Calculated properties

Ru-Ir compound RuIr [P-6m2, hexagonal] by GAM → density of electronic states g(E) within roughly 0.2 eV on either side of the Fermi level 0.972 states/eV per atom
TaMo [Pmmm], (110) surface, 11.7 Å film by DFT (r2SCAN) → density of electronic states g(E) within roughly 0.2 eV on either side of the Fermi level 0.701 states/eV per atom
CaMgLa2 [P4mm] by DFT (r2SCAN) → density of electronic states g(E) within roughly 0.2 eV on either side of the Fermi level 1.171 states/eV per atom, average electron speed at the Fermi level 2.981 10⁵ m/s
LaYInGa [F-43m], (110) surface, 10.5 Å film by optB88-vdW → density of electronic states g(E) within roughly 0.2 eV on either side of the Fermi level 0.760 states/eV per atom
TaWS3Se [Pm, monoclinic], nanosheet, 2 layers thick by DFT-LDA → density of electronic states g(E) within roughly 0.2 eV on either side of the Fermi level 0.405 states/eV per atom
Ba-Cu-Zn compound BaCuZn2 [R-3m, rhombohedral] by hybrid DFT (HSE06) → density of electronic states g(E) within roughly 0.2 eV on either side of the Fermi level 0.528 states/eV per atom, average electron speed at the Fermi level 6.063 10⁵ m/s
Ba3In2Ge4 [C2/m] by hybrid DFT (HSE06) → density of electronic states g(E) within roughly 0.2 eV on either side of the Fermi level 0.071 states/eV per atom
Ta-Mo compound Ta4Mo3 [C2/m, monoclinic], (100) slab, 5.1 Å thin film by vdW-DF3-opt1 → density of electronic states g(E) within roughly 0.2 eV on either side of the Fermi level 1.122 states/eV per atom
ZrTiMo2C4 [C2/m], (010) surface, 6.2 Å film by DFT (r2SCAN) → density of electronic states g(E) within roughly 0.2 eV on either side of the Fermi level 0.514 states/eV per atom
Ti4CrN5 [I4/mmm], (001) surface, 10.4 Å film by DFT (r2SCAN) (remark: not the ground state) → density of electronic states g(E) within roughly 0.2 eV on either side of the Fermi level 0.481 states/eV per atom, spin polarisation near the Fermi level 11.08 %, highest spin magnetic moment among all atomic sites 2.484 μB
Ba-Mg-La compound Ba4Mg5La [P4/mmm, tetragonal], (110) slab, 8.9 Å thin film by hybrid DFT (HSE06) → density of electronic states g(E) within roughly 0.2 eV on either side of the Fermi level 1.014 states/eV per atom
Hf2RuRh [P4/mmm] by vdW-DF3-opt2 → density of electronic states g(E) within roughly 0.2 eV on either side of the Fermi level 0.700 states/eV per atom, average electron speed at the Fermi level 4.134 10⁵ m/s, isotropic shear modulus μ (Hill approximation) 60.90 GPa, VRH Young's modulus 165.9 GPa, elastic modulus C11 278.4 GPa, elastic modulus C12 152.9 GPa